Computed values

alpha-quartz SiO₂ (P3₂21), scandium substitutional on silicon (ScSi), net spin 2 μB at charge +1 and 1 μB at charge 0, in a metastable form at charge +1 | DD-r2SCAN (remark: the same atoms are lower as another defect; such values missed their lab check) | Franck–Condon relaxation energy in charge state +1 after a vertical transition from charge state 0 1.50 eV | mean number of phonons emitted (Huang–Rhys factor) on relaxing in charge state +1 from the charge 0 geometry 27 | energy of the effective phonon mode at charge +1, 1D configuration coordinate for the +1/0 transition 48 meV | Franck–Condon relaxation energy in charge state 0 after a vertical transition from charge state +1 1.67 eV | mean number of phonons emitted (Huang–Rhys factor) on relaxing in charge state 0 from the charge +1 geometry 25 | energy of the effective phonon mode at charge 0, 1D configuration coordinate for the +1/0 transition 59 meV
monoclinic HfO₂ (P2₁/c), complex of interstitial hydrogen and interstitial nitrogen (Hᵢ–Nᵢ), net spin 1 μB at charge +1 and 0 μB at charge 0, in a metastable form at charge +1 | HSE06 (remark: one charge is never the lowest (negative U); such values missed their lab check) | Franck–Condon relaxation energy in charge state +1 after a vertical transition from charge state 0 1.35 eV | mean number of phonons emitted (Huang–Rhys factor) on relaxing in charge state +1 from the charge 0 geometry 51 | energy of the effective phonon mode at charge +1, 1D configuration coordinate for the +1/0 transition 23 meV | Franck–Condon relaxation energy in charge state 0 after a vertical transition from charge state +1 1.81 eV | mean number of phonons emitted (Huang–Rhys factor) on relaxing in charge state 0 from the charge +1 geometry 51 | energy of the effective phonon mode at charge 0, 1D configuration coordinate for the +1/0 transition 32 meV